Computed values

[r²SCAN, harmonic] hR24-tungsten triboride: top of the phonon spectrum by r2SCAN = 991 cm⁻¹, lowest phonon among the waves that double the cell (negative if imaginary) by r2SCAN = 129 cm⁻¹, ratio of the lowest phonon gap's upper edge to its lower by r2SCAN (1 if there is no gap) = 1.81
[r²SCAN, harmonic] trigonal MgNiO6Pr2 (space group #159): top of the phonon spectrum by r2SCAN = 740 cm⁻¹, lowest phonon among the waves that double the cell (negative if imaginary) by r2SCAN = 50 cm⁻¹, ratio of the lowest phonon gap's upper edge to its lower (1 if there is no gap) by r2SCAN = 1.04, root-mean-square displacement of Ni along one axis at 0 K by r2SCAN = 0.0326 Å, mean frequency of Ni's vibrations by r2SCAN = 380 cm⁻¹, mean force constant of Ni by r2SCAN = 609 N/m
[r²SCAN, harmonic] hexagonal MgNi3P4Rh3 (space group #187): top of the phonon spectrum by r2SCAN = 430 cm⁻¹, lowest phonon among the waves that double the cell (negative if imaginary) by r2SCAN = 58 cm⁻¹, ratio of the lowest phonon gap's upper edge to its lower (1 if there is no gap) by r2SCAN = 1, harmonic heat capacity per volume at 298 K by r2SCAN = 2.9 MJ/(m³·K)
[r²SCAN, harmonic] rhombohedral AsCuGeSe (space group #160): top of the phonon spectrum by r2SCAN = 295 cm⁻¹, lowest phonon among the waves that double the cell (negative if imaginary) by r2SCAN = 44 cm⁻¹, ratio of the lowest phonon gap's upper edge to its lower (1 if there is no gap) by r2SCAN = 1.08, root-mean-square displacement of Ge along one axis at 0 K by r2SCAN = 0.0417 Å, mean frequency of Ge's vibrations by r2SCAN = 179 cm⁻¹, mean force constant of Ge by r2SCAN = 164 N/m